HSE06 hybrid DFT predicts that P on C's site next to Sn on C's site in C (Fd-3m) has a metastable E(+/0) - E_VBM of 4.24 eV and a metastable E_CBM - E(+/0) of 1.07 eV.